compound & space group & system & functional & remark & result \\
\hline
A-La$_{2}$O$_{3}$ & - & Sr$_\text{La}$ defect, total magnetic moment 1 μB for q = 0 and 0 μB for q = -1 & HSE06 & the same atoms are lower as another defect; the host also self-traps holes; such energies were too low in their lab check & vertical excitation energy from the VBM to the defect level, initial charge state 0 1.55 eV \\
HfZrO$_{4}$ & Pc, No. 7 & Ta$_\text{Hf}$ defect, total magnetic moment 1 μB for q = -2 and 0 μB for q = -3 & DD-r²SCAN & one charge is never the lowest (negative U); a lower electronic state was found; such values missed their lab check & vertical photoionisation energy for electron release from charge state -3 1.96 eV \\
β-Ga$_{2}$O$_{3}$ & - & H$_\text{i}$-Zn$_\text{Ga}$, at the Ga site with 4 O neighbors (average distance 1.84 Å), spin moment 1 μB in the +1 charge state and 0 μB in the 0 charge state & HISS & the host also self-traps holes; such values missed their lab check & vertical excitation energy from the VBM to the defect level, initial charge state +1 2.72 eV \\
4H-SiC & - & N$_\text{i}$-S$_\text{C}$, hexagonal C site, spin moment 0 μB in charge state +1 and 1 μB in charge state 0, metastable in charge state 0 & DD-r²SCAN & one charge is never the lowest (negative U); such values missed their lab check & vertical photoionisation energy for electron release from charge state 0 1.19 eV; photon energy of vertical emission on hole capture at charge 0, if radiative 2.31 eV \\
cubic BN & - & C$_\text{B}$ defect, total magnetic moment 0 μB for q = +1 and 1 μB for q = 0 & r2SCAN & one charge is never the lowest (negative U); such energies were too low in their lab check & vertical photoionisation energy for electron release from charge state 0 2.38 eV; photon energy of vertical emission on hole capture at charge 0, if radiative 2.61 eV \\
anatase TiO$_{2}$ & - & Bi$_\text{Ti}$ defect, total magnetic moment 0 μB for q = +1 and 1 μB for q = 0 & HSE06 & one charge is never the lowest (negative U); such energies were too low in their lab check & vertical photoionisation energy for electron release from charge state 0 1.79 eV \\
wurtzite BeO & P6$_{3}$mc, No. 186 & B$_\text{Be}$ defect, spin state with total moment 0 μB for defect charge -3 and 1 μB for defect charge -4, metastable form of the defect at charge -4 & HSE06 & the same atoms are lower as another defect; an unsure charge correction; such energies were too low in their lab check & vertical photoionisation energy for electron release from charge state -4 2.56 eV; photon energy of vertical emission on hole capture at charge -4, if radiative 7.00 eV \\
C & Fd-3m, No. 227 & Mg$_\text{C}$-Ge$_\text{C}$, total magnetic moment 1 μB for q = -1 and 0 μB for q = -2 & r2SCAN & it has rearranged away from the named sites; the pair isn't bound at some charges; one charge would lose its carrier to a band; such energies were too low in their lab check & vertical photoionisation energy for electron release from charge state -2 0.32 eV; photon energy of vertical emission on hole capture at charge -2, if radiative 4.04 eV \\
baddeleyite (ZrO$_{2}$) & - & Se$_\text{O}$ defect, at the O site with 3 Zr neighbors (average distance 2.09 Å), spin moment 0 μB in the +8 charge state and 1 μB in the +7 charge state & HISS & it has rearranged away from the named sites; one charge is never the lowest (negative U); an unsure charge correction; the host also self-traps holes; such values missed their lab check & vertical excitation energy from the VBM to the defect level, initial charge state +8 4.12 eV \\
cubic Y$_{2}$O$_{3}$ & - & Ge$_\text{Y}$ defect, Y site with 6 O ligands, mean bond length 2.28 Å, net spin moment 0 μB when the charge is -1 and 1 μB when it is -2, metastable geometry at charge -1 & r2SCAN & such energies were too low in their lab check & vertical photoionisation energy for electron release from charge state -2 1.97 eV \\
rutile GeO$_{2}$ & - & Os$_\text{Ge}$ defect, total magnetic moment 2 μB for q = 0 and 1 μB for q = -1 & HSE06 & such energies were too low in their lab check & vertical photoionisation energy for electron release from charge state -1 0.78 eV; photon energy of vertical emission on hole capture at charge -1, if radiative 3.00 eV \\